Simulation summary

compound & symmetry & system & functional & shortest Cu–As bond length, q = +1 [Å] & shortest Cu–Al bond length, q = 0 [Å] \\
\hline
ordered AlSb$_{0.5}$As$_{0.5}$ & P-4m2, no. 115 & Cu$_{i}$, alloy with an ordered atomic arrangement & DD-RSH-CAM & 2.48 & 2.58 \\